Simulation summary

compound	symmetry	system	theory	remark	result
surface step Al(CH$_{3}$)$_{2}$ClF* + ZrF$_{3}$* → Zr(CH$_{3}$)F$_{3}$* + Al(CH$_{3}$)ClF* at the Al-terminated (110) facet of D0_23-type ZrAl$_{3}$	-	-	harmonic transition-state theory on rev-vdW-DF2	this method missed its lab check on barriers; the saddle is only one stage's, and another may be higher; the barrier may be too low, as DFT didn't follow the whole path; DFT didn't follow the whole path	log10 of the forward rate constant in s⁻¹ (200 °C, per site at unit coverages) 2.4; log10 of the forward rate constant in s⁻¹ (300 °C, per site at unit coverages) 4.0; log10 of the forward rate constant in s⁻¹ (400 °C, per site at unit coverages) 5.2; log10 of the backward rate constant in s⁻¹ (300 °C, per site at unit coverages) -1.7
unsupported ultrathin film of rutile-phase GeO$_{2}$ (P42/mnm) consisting of 10 cation planes parallel to (001)	-	(2×2) surface cell of 78 Å², 8 H$_{2}$O adsorbed per side	r²SCAN+rVV10	not checked against measurements	mean bond length in cation layer 1 (counted from the surface, mean of both faces) 1.883 Å; mean bond length in cation layer 2 (counted from the surface, mean of both faces) 1.888 Å; mean bond length in cation layer 3 (counted from the surface, mean of both faces) 1.889 Å; mean bond length in cation layer 4 (counted from the surface, mean of both faces) 1.887 Å; mean bond length in cation layer 5 (counted from the surface, mean of both faces) 1.887 Å
wurtzite AlN	P63mc	Y on Al's site, charge +1, spin 1/2, about Cs symmetry, nucleus: N with 3 Al at 1.91 to 1.96 Å and 1 Y at 2.21 Å, with the most spin	r²SCAN on HSE06 geometries	-	quadrupole coupling eQVzz/h of ¹⁴N 3.78 MHz; net spin on the atom (in its Voronoi cell) 0.580 electrons
formation of AlH* and N(CH$_{3}$)$_{3}$* from AlH(N(CH$_{3}$)$_{3}$)* on the NiAl(100) surface terminated by Al atoms	-	-	harmonic transition-state theory on optB88-vdW//rev-vdW-DF2	the same calculation in rev-vdW-DF2 missed its lab check on barriers; only an estimate, as no saddle converged	log10 of the forward rate constant in s⁻¹ (200 °C) 5.0; log10 of the forward rate constant in s⁻¹ (300 °C) 6.4; log10 of the forward rate constant in s⁻¹ (400 °C) 7.5; log10 of the backward rate constant in s⁻¹ (300 °C, per site at unit coverages) 5.3
B-niobium pentoxide	-	bismuth on the niobium site (BiNb)	G0W0 from r²SCAN + r²SCAN relaxation energies	spin-orbit coupling matters here, and is left out; the host's gap is unsure; not converged with the cell's size; not checked against measurements	transition level above valence band (0/-2) 2.19 eV
HfO$_{2}$ (hafnium oxide)	Pca2$_{1}$	tantalum-yttrium pair (TaHf–YHf), charge -1, spin 1/2, about C1 symmetry, nucleus: Hf with 7 O at 2.04 to 2.23 Å, 3.45 Å from the atom with the most spin	r²SCAN on HSE06 geometries	hardly checked against measurements for such a metal; the electron may be partly the host's own; the isotropic part lacks core polarization	isotropic ¹⁷⁷Hf hyperfine coupling a 15.5 MHz; axial ¹⁷⁷Hf hyperfine coupling b (A∥ = a + 2b) -0.36 MHz
the gas-phase protolysis Ta(CH3O)I4 + CH3OH → Ta(CH3O)2I3 + HI	-	-	PW6B95-D3(BJ)//ωB97X-D3(BJ)	the same calculation in ωB97M-V missed its lab check on transition metals' reaction enthalpies	reaction enthalpy at 298 K -42.6 kJ/mol
bare Al(111)	-	ordered monolayer of the alkyne C8H6 (R-C≡CH → RCC* + ½ H2, R = phenyl)	BEEF-vdW on rev-vdW-DF2 geometries	this kind of calculation missed its lab check	packing density with the lowest energy per molecule (out of 3.63, 4.15 and 4.84) 4.84 molecules/nm²
HfC (hafnium carbide)	Fm$\bar{3}$m	platinum diffusion by exchange with a vacancy, occupying the Hf lattice site, associated with a missing Hf atom	DFT-r2SCAN	-	Bader charge of Pt (in the lowest state) -0.35 e; magnetic moment of Pt (in the lowest state) 0 μB; relaxation volume (in the lowest state) -6.7 Å³; shortest Pt-C distance (in the lowest state) 2.24 Å
amorphous In-Ga-Zn-O (In:Ga:Zn = 10:1:1)	-	O atom (bonded to 2 In and 2 Zn at 2.01 to 2.20 Å), pristine structure from quench run 6	LAK on r²SCAN geometries	such values missed their lab check; a learned potential made the glass; the sign means little, as η is near 1	quadrupole coupling C_Q of ¹⁷O 2.28 MHz
ZnTe	F-43m	Co on Zn's site, net spin 3 μB at charge 0 and 2 μB at charge -1	r²SCAN + one-dimensional multiphonon theory with HSE06 coupling	from an extrapolated curve; other routes probably dominate; such values missed their lab check badly, and real capture can be far faster	direct multiphonon capture cross-section at 300 K (electron capture at charge 0) 1.5e-20 cm²
hydroxylated α-Al$_{2}$O$_{3}$(0001), with 15.3 bridging OH per nm²	-	reaction O-H* + WCl6 → O-WCl5* + HCl (first ligand exchange), slab area 1.37 nm² per cell	HSE06-D3(BJ)//r²SCAN+rVV10	not checked against measurements; other bonds change too	reaction energy (from the separated reactants to the separated products) -1.18 eV; reaction energy (from the separated reactants to the adsorbed products, before desorption) -1.65 eV; desorption energy of the gaseous product 0.47 eV
protonolysis reaction RuCl₄(g) + H₂O₂(g) → Ru(OOH)Cl₃(g) + HCl(g)	-	-	PW6B95-D3(BJ)//ωB97X-D3(BJ)	the same calculation in ωB97M-V missed its lab check on activation energies; a ground state's spin is unsure; spin-contaminated; part of the path wasn't followed, so the barrier may be higher	activation enthalpy at 298 K (from separated reactants, singlet path) 21.2 kJ/mol
the gas-phase dissociative ionization e⁻ + WOCl4(py) → WOCl3(py)⁺ + Cl + 2 e⁻	-	py: pyridine	B2GP-PLYP-D3(BJ)//ωB97X-D3(BJ)	not checked against measurements	thermochemical threshold energy at 0 K 9.81 eV
Au (gold)	Fm$\bar{3}$m	Se substituting for Au at the (111) coherent twin boundary, bulk site taken as the zero of energy	PBEsol on rescaled r²SCAN geometries (VASP)	not checked against measurements; a lower structure may be missing	site energy (0.0 Å from the fault's middle, in hexagonal stacking) -0.052 eV; site energy (2.4 Å from the fault's middle, in cubic stacking) -0.051 eV
vitreous Y$_{2}$Si$_{2}$O$_{7}$	-	reaction Si-O + HF → Si-F + H-O of one molecule with one Si-O bond, for cleavage of an individual 1.64 Å Si–O bond chosen for a low-lying transition state, target Si bearing 4 O, departing O shared by 1 Si and 2 Y at 106° and 147° to that bond	PBE0-D3(BJ) on r²SCAN+rVV10 geometries	the same calculation in r2SCAN+rVV10 missed its lab check on reaction energies; a learned potential made the glass; other bonds change too; the search is unsure in glasses with a metal; the molecule splits at another bond first	reaction energy (from the free gas and the empty glass, negative if favourable) -0.36 eV